Simulation summary

Q: What does MACE-MPA-0 (machine-learned potential) give for Ba2Lu2O5 (space group No. 46)?
A: The G_VRH is 44.01 GPa, the modulus of elasticity (Hill average) is 114.2 GPa, the Poisson's ratio from the Hill-averaged bulk and shear moduli is 0.298, the polycrystalline longitudinal sound velocity is 4.617 km/s, the polycrystalline transverse sound velocity is 2.478 km/s and the θ_D^el is 313.6 K.

Q: What does PET-OMat-S (machine-learned potential) give for VPd4Au3 (space group No. 69)?
A: The G_VRH is 48.83 GPa, the modulus of elasticity (Hill average) is 132.5 GPa, the Poisson's ratio from the Hill-averaged bulk and shear moduli is 0.356, the polycrystalline longitudinal sound velocity is 3.975 km/s, the polycrystalline transverse sound velocity is 1.878 km/s and the θ_D^el is 249.7 K.

Task: estimate the LDA result for FeIr6Cu (space group No. 123) (remark: doubtful).
Answer: G_VRH 184.6 GPa, modulus of elasticity (Hill average) 473.3 GPa, C11 563.6 GPa, C12 262.7 GPa, C13 265.1 GPa and C33 545.6 GPa

Measurements on unstrained NaAlSiO4 (nepheline, P63) find a shear modulus of 28.2 GPa (natural mineral, Southeast Tuva) and a Young's modulus of 70.1 GPa (natural mineral, Southeast Tuva).
Task: estimate the PBEsol result for NaAlSiO4 (space group No. 82) (using the AgAlSiO4 cell parameters).
Answer: G_VRH 33.81 GPa, modulus of elasticity (Hill average) 85.30 GPa, C11 104.3 GPa, C12 26.74 GPa and C13 45.30 GPa

Task: estimate the SevenNet-0 (machine-learned potential) result for rock salt scandium antimonide.
Answer: G_VRH 13.06 GPa, modulus of elasticity (Hill average) 36.23 GPa, C11 99.97 GPa, C12 29.75 GPa, C44 5.75 GPa and Poisson's ratio from the Hill-averaged bulk and shear moduli 0.386

Q: What does MACE-MPA-0 (machine-learned potential) give for Zr2InC MAX phase?
A: The G_VRH is 71.75 GPa, the modulus of elasticity (Hill average) is 180.9 GPa, the C11 is 226.3 GPa, the C12 is 86.09 GPa, the C13 is 72.16 GPa and the C33 is 221.4 GPa.

Q: What does PET-OMat-S (machine-learned potential) give for MgNbVO6 (space group No. 8)?
A: The G_VRH is 36.11 GPa, the modulus of elasticity (Hill average) is 95.73 GPa, the Poisson's ratio from the Hill-averaged bulk and shear moduli is 0.325, the polycrystalline longitudinal sound velocity is 5.925 km/s, the polycrystalline transverse sound velocity is 3.014 km/s and the θ_D^el is 436.1 K.

Q: What does PET-OMAD-S (machine-learned potential) give for Sn2GeC (space group No. 187)?
A: The G_VRH is 16.26 GPa, the modulus of elasticity (Hill average) is 43.44 GPa, the C11 is 58.02 GPa, the C12 is 22.76 GPa, the C13 is 38.83 GPa and the C33 is 111.3 GPa.

Q: What does PET-MAD-S 1.6 (machine-learned potential) give for Cd2Zn2Se3Te (space group No. 5)?
A: The G_VRH is 20.55 GPa, the modulus of elasticity (Hill average) is 54.25 GPa, the Poisson's ratio from the Hill-averaged bulk and shear moduli is 0.320, the polycrystalline longitudinal sound velocity is 3.746 km/s, the polycrystalline transverse sound velocity is 1.927 km/s and the θ_D^el is 214.2 K.

Task: estimate the PBEsol result for ScMnGe (space group P4/nmm).
Answer: G_VRH 65.57 GPa, modulus of elasticity (Hill average) 165.9 GPa, C11 173.9 GPa, C12 106.8 GPa, C13 71.77 GPa and C33 210.2 GPa

Q: What does MACE-MPA-0 (machine-learned potential) give for MnCu2B4 (space group No. 71) (remark: doubtful: it relaxed to a cell whose proportions differ from the given one's by over 8%)?
A: The G_VRH is 60.97 GPa, the modulus of elasticity (Hill average) is 157.7 GPa, the Poisson's ratio from the Hill-averaged bulk and shear moduli is 0.293, the polycrystalline longitudinal sound velocity is 5.681 km/s, the polycrystalline transverse sound velocity is 3.072 km/s and the θ_D^el is 504.7 K.

Q: What does MACE-MPA-0 (machine-learned potential) give for Co2PtPdNi4 (space group No. 25)?
A: The G_VRH is 95.81 GPa, the modulus of elasticity (Hill average) is 249.0 GPa, the Poisson's ratio from the Hill-averaged bulk and shear moduli is 0.299, the polycrystalline longitudinal sound velocity is 5.493 km/s, the polycrystalline transverse sound velocity is 2.940 km/s and the θ_D^el is 424.1 K.

Task: estimate the BEEF-vdW result for hafnium germanate (HfGeO4) (space group No. 65).
Answer: G_VRH 110.6 GPa, modulus of elasticity (Hill average) 280.9 GPa, Poisson's ratio from the Hill-averaged bulk and shear moduli 0.270, polycrystalline longitudinal sound velocity 6.744 km/s and polycrystalline transverse sound velocity 3.788 km/s

Q: What does MACE-MPA-0 (machine-learned potential) give for Fe7Ni2 (space group No. 162)?
A: The G_VRH is 30.01 GPa, the modulus of elasticity (Hill average) is 83.65 GPa, the C11 is 225.9 GPa, the C12 is 95.05 GPa, the C13 is 69.06 GPa and the C33 is 262.4 GPa.

Q: What does r2SCAN+rVV10 give for PPbF7 (space group No. 2)?
A: The G_VRH is 19.95 GPa, the modulus of elasticity (Hill average) is 51.66 GPa and the Poisson's ratio from the Hill-averaged bulk and shear moduli is 0.295.

Q: What does EAM (force field) give for C15 TaCo2 (space group Fd-3m)?
A: The G_VRH is 70.51 GPa, the modulus of elasticity (Hill average) is 188.4 GPa, the C11 is 266.3 GPa, the C12 is 154.1 GPa, the C44 is 82.17 GPa and the Poisson's ratio from the Hill-averaged bulk and shear moduli is 0.336.

Q: What does SevenNet-l3i5 (machine-learned potential) give for Mg2HgZn2Se5 (space group No. 160)?
A: The G_VRH is 17.43 GPa, the modulus of elasticity (Hill average) is 46.53 GPa, the C11 is 73.39 GPa, the C12 is 34.36 GPa, the C13 is 30.47 GPa and the C33 is 83.99 GPa.

Task: estimate the rev-vdW-DF2 result for silicon diselenide (SiSe2) (space group No. 122).
Answer: G_VRH 16.48 GPa, modulus of elasticity (Hill average) 40.68 GPa, C11 48.50 GPa, C12 -0.12 GPa and C13 26.42 GPa

Q: What does PET-MAD-S 1.6 (machine-learned potential) give for ZnCN2 (space group P63/mmc)?
A: The G_VRH is 36.61 GPa, the modulus of elasticity (Hill average) is 99.65 GPa, the C11 is 151.6 GPa, the C12 is 70.96 GPa, the C13 is 84.59 GPa and the C33 is 383.0 GPa.

Q: What does PET-OMAD-S (machine-learned potential) give for In2Ga2BSb5 (space group No. 160)?
A: The G_VRH is 21.87 GPa, the modulus of elasticity (Hill average) is 57.10 GPa, the C11 is 75.59 GPa, the C12 is 31.67 GPa, the C13 is 31.68 GPa and the C33 is 104.1 GPa.

Task: estimate the PET-OMAD-S (machine-learned potential) result for Sr2Ir (space group No. 12).
Answer: G_VRH 15.27 GPa, modulus of elasticity (Hill average) 39.29 GPa, relative total energy (Fm-3m phase taken as zero) -69.44 meV atom⁻¹, Poisson's ratio from the Hill-averaged bulk and shear moduli 0.286, polycrystalline longitudinal sound velocity 2.761 km/s and polycrystalline transverse sound velocity 1.511 km/s

Q: What does PET-MAD-S 1.6+D3(BJ) (machine-learned potential) give for SiCl3At (space group No. 31)?
A: The G_VRH is 3.45 GPa, the modulus of elasticity (Hill average) is 8.66 GPa and the Poisson's ratio from the Hill-averaged bulk and shear moduli is 0.256.

Task: estimate the PET-MAD-S 1.6 (machine-learned potential) result for Mg4Pd2GaAl (space group No. 189).
Answer: G_VRH 41.42 GPa, modulus of elasticity (Hill average) 105.9 GPa, highest Γ-point phonon frequency of the simulation cell 350.4 1/cm, configurational energy (P-6m2 ordering taken as zero) -3.323 meV atom⁻¹, Poisson's ratio from the Hill-averaged bulk and shear moduli 0.278 and polycrystalline longitudinal sound velocity 5.340 km/s

Q: What does r²SCAN give for MgCd2HgS4 (space group P3m1) (on the lattice of MgCd2HgSe4)?
A: The G_VRH is 19.34 GPa, the modulus of elasticity (Hill average) is 48.19 GPa, the C11 is 59.29 GPa, the C12 is 20.95 GPa and the C13 is 14.79 GPa.

Task: estimate the EAM (force field) result for FeCo4Ni4 (space group No. 139).
Answer: G_VRH 68.54 GPa, modulus of elasticity (Hill average) 181.6 GPa, C11 297.0 GPa, C12 70.91 GPa, C13 149.8 GPa and C33 216.7 GPa

Q: What does SevenNet-0 (machine-learned potential) give for FeNi2Ag (space group No. 123) (remark: doubtful: it relaxed to a cell whose proportions differ from the given one's by over 8%)?
A: The G_VRH is 44.96 GPa, the modulus of elasticity (Hill average) is 116.7 GPa, the C11 is 137.5 GPa, the C12 is 88.14 GPa, the C13 is 70.97 GPa and the C33 is 131.9 GPa.

Task: estimate the PET-OMat-S (machine-learned potential) result for Cr2Hf2C3 (space group No. 12).
Answer: G_VRH 135.8 GPa, modulus of elasticity (Hill average) 339.7 GPa, Poisson's ratio from the Hill-averaged bulk and shear moduli 0.251, polycrystalline longitudinal sound velocity 6.349 km/s, polycrystalline transverse sound velocity 3.661 km/s and θ_D^el 534.0 K

Task: estimate the rigid-ion Morse (force field) result for Sr4SnGeO8 (space group No. 65).
Answer: G_VRH 59.88 GPa, modulus of elasticity (Hill average) 154.3 GPa, Poisson's ratio from the Hill-averaged bulk and shear moduli 0.288, polycrystalline longitudinal sound velocity 5.959 km/s, polycrystalline transverse sound velocity 3.250 km/s and θ_D^el 447.6 K

Q: What does WC give for Li2MgGeTe4 (space group I-4)?
A: The G_VRH is 8.43 GPa, the modulus of elasticity (Hill average) is 22.89 GPa, the C11 is 35.19 GPa, the C12 is 21.45 GPa and the C13 is 23.79 GPa.

Q: What does PET-OMat-S (machine-learned potential) give for Mg2CuAs2O8 (space group No. 2)?
A: The G_VRH is 37.80 GPa, the modulus of elasticity (Hill average) is 96.53 GPa, the Poisson's ratio from the Hill-averaged bulk and shear moduli is 0.277, the polycrystalline longitudinal sound velocity is 5.561 km/s, the polycrystalline transverse sound velocity is 3.089 km/s and the θ_D^el is 440.5 K.

Task: estimate the LDA result for rock salt barium sulfide.
Answer: G_VRH 27.57 GPa, modulus of elasticity (Hill average) 70.09 GPa, C11 116.8 GPa, C12 18.16 GPa and C44 18.29 GPa

Q: What does PET-OMat-S (machine-learned potential) give for Ta2Mn4GeSi (space group P4/mmm) (on the lattice of V2Mn4GeSi)?
A: The G_VRH is 132.9 GPa, the modulus of elasticity (Hill average) is 350.5 GPa, the C11 is 501.9 GPa, the C12 is 231.7 GPa, the C13 is 214.7 GPa and the C33 is 569.0 GPa.